DFT results

- ordered Ta1.5Nb1.5C2N [Pm, monoclinic]: DFT-r2SCAN average distance between N and its 5 nearest neighbours 2.162 Å, average distance between C and its 5 nearest neighbours 2.184 Å
- ordered Ta0.5Nb0.5N [Pm, monoclinic]: DFT-r2SCAN average distance between N and its 5 nearest neighbours 2.144 Å